Simulation summary

Formula; Symmetry; System; Method; V/N [A^3/atom]
VNb2TaO10; Pm; +1.2% uniaxial deformation along [010]; DFT-PBE; 13.9